Computed values

β-Si3N4(0001) terminated with 6.0 NH2 and 6.0 NH groups per nm², reaction N-H* + SiH2(NEt2)2 → N-SiH2(NEt2)* + HNEt2 (first ligand exchange), A = 1.50 nm² per surface cell by r2SCAN+rVV10 -> length of the new Si-N bond in the product 1.71 Å